When RhPbS in No. 14 is calculated with PET-MAD-S 1.6 (machine-learned potential), the shear modulus (Hill average) is 50.64 GPa, the Young's modulus (Hill average) is 129.9 GPa, the Poisson's ratio (Hill average) is 0.283, the longitudinal speed of sound in a polycrystal is 4.203 km/s, the transverse speed of sound in a polycrystal is 2.312 km/s and the elastic Debye temperature is 282.7 K.
We ran PET-OMat-S (machine-learned potential) on Nb₂MnAu₉ in No. 123 and found that its shear modulus (Hill average) is 18.05 GPa, its Young's modulus (Hill average) is 51.83 GPa, its elastic constant C11 is 149.2 GPa, its elastic constant C12 is 128.4 GPa, its elastic constant C13 is 126.3 GPa and its elastic constant C33 is 152.7 GPa.
We ran rigid-ion Morse (force field) on barium orthogermanate in No. 40 and found that its shear modulus (Hill average) is 17.88 GPa, its Young's modulus (Hill average) is 48.12 GPa, its Poisson's ratio (Hill average) is 0.345, its longitudinal speed of sound in a polycrystal is 3.805 km/s, its transverse speed of sound in a polycrystal is 1.850 km/s and its elastic Debye temperature is 233.3 K.
We ran PET-OMat-S (machine-learned potential) on Cs₄Ag₄Tl₄BiSb₃ in No. 160 and found that its shear modulus (Hill average) is 9.07 GPa, its Young's modulus (Hill average) is 23.33 GPa, its elastic constant C11 is 39.53 GPa, its elastic constant C12 is 18.39 GPa, its elastic constant C13 is 10.51 GPa and its elastic constant C33 is 19.67 GPa.
When Ag7Ga in Pmmm is calculated with PET-OMAD-S (machine-learned potential), the shear modulus (Hill average) is 31.98 GPa, the Young's modulus (Hill average) is 87.38 GPa, the Poisson's ratio (Hill average) is 0.366, the longitudinal speed of sound in a polycrystal is 3.821 km/s, the transverse speed of sound in a polycrystal is 1.756 km/s and the elastic Debye temperature is 231.4 K.
When ordered V₂In₀.₅Al₀.₅C in No. 187 is calculated with PET-OMat-S (machine-learned potential), the shear modulus (Hill average) is 111.0 GPa, the Young's modulus (Hill average) is 267.5 GPa, the elastic constant C11 is 291.6 GPa, the elastic constant C12 is 66.76 GPa, the elastic constant C13 is 91.16 GPa and the elastic constant C33 is 277.2 GPa.
We ran SevenNet-0 (machine-learned potential) on Ba2C2Br in C2/c (remark: doubtful: it relaxed to a cell whose proportions differ from the given one's by over 8%) and found that its shear modulus (Hill average) is 12.34 GPa, its Young's modulus (Hill average) is 33.22 GPa, its Poisson's ratio (Hill average) is 0.346, its longitudinal speed of sound in a polycrystal is 3.537 km/s, its transverse speed of sound in a polycrystal is 1.717 km/s and its elastic Debye temperature is 184.8 K.
When NaGaGeSe₄ in No. 82 (in the AgGaGeSe₄ lattice) is calculated with GGA-PBEsol, the shear modulus (Hill average) is 9.16 GPa, the Young's modulus (Hill average) is 25.33 GPa, the elastic constant C11 is 42.51 GPa, the elastic constant C12 is 26.69 GPa and the elastic constant C13 is 36.11 GPa.
We ran EAM (force field) on TaW₅Ti in No. 42 and found that its shear modulus (Hill average) is 114.5 GPa, its Young's modulus (Hill average) is 297.1 GPa, its Poisson's ratio (Hill average) is 0.298, its longitudinal speed of sound in a polycrystal is 4.885 km/s, its transverse speed of sound in a polycrystal is 2.622 km/s and its elastic Debye temperature is 343.4 K.
When ordered Ga₀.₂₅Al₀.₇₅P₀.₇₅As₀.₂₅ in No. 160 is calculated with GFN1-xTB (tight binding), the shear modulus (Hill average) is 35.02 GPa, the Young's modulus (Hill average) is 89.60 GPa, the elastic constant C11 is 121.5 GPa, the elastic constant C12 is 46.48 GPa, the elastic constant C13 is 36.57 GPa and the elastic constant C33 is 127.1 GPa.
When Ti₂Ni₂Au in No. 127 is calculated with EAM (force field), the shear modulus (Hill average) is 30.13 GPa, the Young's modulus (Hill average) is 83.45 GPa, the elastic constant C11 is 151.3 GPa, the elastic constant C12 is 98.46 GPa, the elastic constant C13 is 115.8 GPa and the elastic constant C33 is 124.5 GPa.
We ran MACE-MPA-0 (machine-learned potential) on LaV₂Si₂C in No. 123 and found that its shear modulus (Hill average) is 88.47 GPa, its Young's modulus (Hill average) is 220.9 GPa, its elastic constant C11 is 284.1 GPa, its elastic constant C12 is 111.3 GPa, its elastic constant C13 is 78.13 GPa and its elastic constant C33 is 230.1 GPa.
We ran PET-OMat-S (machine-learned potential) on Hf₂TaGe₂ in No. 127 and found that its shear modulus (Hill average) is 86.76 GPa, its Young's modulus (Hill average) is 219.1 GPa, its elastic constant C11 is 275.6 GPa, its elastic constant C12 is 105.8 GPa, its elastic constant C13 is 105.8 GPa and its elastic constant C33 is 210.9 GPa.
We ran BEEF-vdW on AlS₂ in No. 2 and found that its shear modulus (Hill average) is 9.37 GPa, its Young's modulus (Hill average) is 23.54 GPa and its Poisson's ratio (Hill average) is 0.256.
We ran PET-OMat-S (machine-learned potential) on Mo₄Ag in No. 87 and found that its shear modulus (Hill average) is 65.09 GPa, its Young's modulus (Hill average) is 176.2 GPa, its elastic constant C11 is 275.8 GPa, its elastic constant C12 is 141.4 GPa, its elastic constant C13 is 162.8 GPa and its elastic constant C33 is 326.6 GPa.
When Y₅Zr₃N₈ in No. 166 is calculated with PET-MAD-S 1.6 (machine-learned potential), the shear modulus (Hill average) is 140.5 GPa, the Young's modulus (Hill average) is 332.6 GPa, the elastic constant C11 is 357.4 GPa, the elastic constant C12 is 79.63 GPa, the elastic constant C13 is 86.07 GPa and the elastic constant C33 is 358.6 GPa.